Simulation summary

PET-OMat-S (machine-learned potential) predicts that CoCu3 (Fm-3m) has a ΔE_f of 0.20 eV/atom.
PET-OMat-S (machine-learned potential) gives a 2D sheet of Nb3S8Ta a ΔE_f of -1.04 eV/atom.